{"compound": "KLaTi2O6", "space_group": "No. 121", "system": "(100) surface, 5.5 Å film", "method": "DFT (PBE)", "remark": "doubtful: it includes the strain energy of another functional's geometry", "surface energy [J m-2]": 0.7}
{"compound": "ordered AlP0.25As0.75", "space_group": "No. 160", "system": "Sn_Al (site 1 of 4), under +3% of biaxial strain in the (0001) plane ({111} on the underlying cubic axes), 1 in 16", "method": "DFT (PBEsol)", "substitution energy E_sub [eV]": 1.4}
{"compound": "TiWAl6", "space_group": "C2/m", "method": "DFT (PBE)", "theoretical E_gap [eV]": 0.0}
{"compound": "ordered W0.75Mo0.25S2", "space_group": "No. 187", "method": "PBE+D3(BJ)", "lattice constant a [angstrom]": 3.152, "c-axis lattice parameter [angstrom]": 24.22}
{"compound": "BaMg2Pb2", "space_group": "P4/nmm", "method": "r²SCAN+rVV10", "remark": "doubtful", "density of states within about 0.4 eV of the Fermi energy [states/eV per atom]": 0.217}
{"compound": "WMoSTe3", "space_group": "No. 156", "system": "Bi_Te (site 1 of 3), 1 in 12", "method": "rev-vdW-DF2", "remark": "doubtful: the moment doesn't fit the electron count, so bands are partly filled on this k-mesh", "total spin moment m_s of the cell [μ_B]": 0.628, "largest atomic spin magnetic moment [μ_B]": 0.080}
{"compound": "MnSiO4", "space_group": "No. 65", "system": "neutral Vac_O (next to 1 Mn and 2 Si), 36-atom cell", "method": "DFT-LDA", "remark": "doubtful: the moment doesn't fit the electron count, so bands are partly filled on this k-mesh", "total spin moment m_s of the cell [μ_B]": 0.773, "largest atomic spin magnetic moment [μ_B]": 3.224}
{"compound": "rutile tin dioxide", "space_group": "No. 136", "system": "neutral Vac_Sn, under +3% of biaxial strain in the (001) plane, 24-atom cell", "method": "DFT (PBEsol)", "total spin moment m_s of the cell [μ_B]": 3.999, "largest atomic spin magnetic moment [μ_B]": 0.605}
{"compound": "silicon carbide (SiC)", "space_group": "No. 187", "method": "PBE0@PBE", "theoretical smallest valence-to-conduction band gap at the same k-point [eV]": 3.320, "experiment": "SiC (cubic, F-43m): smallest direct gap = 6.0 eV (300 K)"}
{"compound": "Mo3Al", "space_group": "Immm", "system": "(010) surface, 4.4 Å film", "method": "DFT-LDA", "density of states within about 0.2 eV of the Fermi energy [states/eV per atom]": 1.105}
{"compound": "wurtzite magnesium oxide", "system": "neutral Cu_i, 36-atom cell, O-rich", "method": "r2SCAN meta-GGA", "energy of formation [eV]": 5.8}
{"compound": "Ta2ReMoS8", "space_group": "No. 8", "method": "DFT (PBE)", "remark": "doubtful", "density of states within about 0.4 eV of the Fermi energy [states/eV per atom]": 0.234}
{"compound": "VPtNi", "space_group": "Imm2", "system": "Li substituting for Ni, 11.1% Li", "method": "DFT-LDA", "density of states within about 0.4 eV of the Fermi energy [states/eV per atom]": 0.839}
{"compound": "In2Ga2SbAs3", "space_group": "No. 6", "method": "PET-MAD-S 1.6 (machine-learned potential)", "incompressibility [GPa]": 54}
{"compound": "CdSnSb2", "space_group": "No. 160", "system": "(11-20) surface, 9.4 Å film", "method": "DFT (PBE)", "CBM depth below vacuum [eV]": 4.4}
{"compound": "C49 TiSi2", "space_group": "Cmcm", "system": "Sb substituting for Si (12-fold site), 25% Sb", "method": "r2SCAN meta-GGA", "density of states within about 0.4 eV of the Fermi energy [states/eV per atom]": 0.520}